Compound  Symmetry  System  Functional  Remark  Result
LaP2  Cc  -  r2SCAN meta-GGA  -  strongest infrared line 160 cm-1; strongest infrared line's intensity 100 km/mol; total infrared intensity 1416 km/mol; highest polar longitudinal frequency 445 cm-1
Hg4BeSe5  I-4  holes  r2SCAN+SOC  The undoped crystal's own electrons and holes change the coefficient by 10 μV/K or more up to 10¹⁹ per cm³ at 300 K, up to 10¹⁹ at 600 K and up to 10²⁰ at 900 K, and the second set's often at heavier doping and lower temperature too. Those values, of which some even have their sign reversed, hang on the gap, and on giving electrons and holes the same relaxation time. r2SCAN usually makes a gap too narrow. HSE06 gives these bands a gap of 0.50 eV  highest power factor over relaxation time (with a coefficient of at least 100 microvolt per K, 300 K) 6.3 ×10¹⁰ W/(m K² s); highest power factor over relaxation time (with a coefficient of at least 100 microvolt per K, 600 K) 25 ×10¹⁰ W/(m K² s)